compound  symmetry  case  method  result
GaAs₃  R3m  -  r2SCAN+rVV10  density 5.21 g/cm^3; ΔE vs. competing phases 192 meV atom⁻¹; cohesive energy 3.08 eV/atom; DOS at the Fermi level 0.13 per eV per atom
GaGeSe  P3̄m1  gap: HSE06, wavelength: 589, thickness: 500  r2SCAN with spin-orbit coupling, by independent particles and with the shift to HSE06's gap  difference in optical absorption threshold between polarizations including spin-orbit interaction 1.32 eV; α_SOC(589 nm) 2.63 per μm; solar cell efficiency limit η_max at 500 nm absorber thickness including spin-orbit interaction 22.5 %; ion-clamped dielectric constant (independent-particle approximation, SOC included) 8.91
La₅Bi₃O₈Se₄  Amm2  -  HSE06  total magnetic moment per atom 0.00 μB per atom
TlCu3In6SiTe13  P1  -  r2SCAN+rVV10  Young's modulus E 35 GPa